{"formula": "rhombohedral BeHg3S4", "sg": "R3m", "xc": "PET-OMAD-S (machine-learned potential)", "average volume per atom [Å³ per atom]": 22.3}
{"formula": "rhombohedral LaNa3Se3", "sg": "R-3", "xc": "r2SCANh", "calculated direct band gap [eV]": 3.725, "median energy of optical transitions [eV]": 6.321}
{"formula": "ε1-Cu3Ge", "xc": "r2SCAN", "average volume per atom [Å³ per atom]": 12.4}
{"formula": "orthorhombic Hf3Nb3Pt2", "sg": "Pmm2", "xc": "r2SCAN", "density of states N(E) averaged over approximately E_F ± 0.2 eV [states/eV per atom]": 0.587, "arithmetic mean of the Voigt and Reuss shear moduli [GPa]": 89.50, "aggregate Young's modulus Y (VRH) [GPa]": 231.2, "Hill-averaged Poisson ratio": 0.292, "longitudinal acoustic velocity (polycrystalline average) [km/s]": 4.721, "transverse sound velocity v_t of the polycrystalline aggregate [km/s]": 2.559}
{"formula": "monoclinic SrPbHgO2Cl2", "sg": "Cm", "xc": "HSE06", "theoretical density [g cm⁻³]": 6.352, "nearest-neighbor distance averaged over all atoms [Å]": 2.424, "unit cell dimension a [Å]": 11.94, "lattice parameter b [Å]": 3.918, "unit-cell parameter c [Å]": 7.858, "interaxial angle β in the conventional cell [deg]": 121.7}
{"formula": "scheelite-type LuVO4", "sg": "I4_1/a", "xc": "LDA+U", "calculated bandgap energy [eV]": 2.88, "lab value": "LuVO4 (I41/amd): band gap = 3.8 eV (single crystal)"}
{"formula": "monoclinic Au8AgSn2", "sg": "C2/m", "case": "ε_[100] = -0.5%, uniaxial", "xc": "PBEsol", "unit cell dimension a [Å]": 15.20, "lattice parameter b [Å]": 4.158, "unit-cell parameter c [Å]": 6.569, "theoretical density [g cm⁻³]": 15.90, "nearest-neighbor distance averaged over all atoms [Å]": 2.877, "shortest Ag nearest-neighbour distance [Å]": 2.889}
{"formula": "tetragonal Fr2AsOF5", "sg": "I4mm", "case": "at p = 1.5 GPa", "xc": "HSE06+BSE", "binding energy E_b of the lowest-energy direct exciton [eV]": 2.463, "first bright exciton energy E_X [eV]": 2.871, "n_BSE(589 nm)": 1.603}